{"formula": "orthorhombic H2LiO3P", "sg": "#33", "xc": "r2SCAN", "mean Bader charge (Li) [e]": 0.91, "mean Bader charge (H) [e]": 0.05, "mean Bader charge (P) [e]": 3.66, "mean Bader charge (O) [e]": -1.55}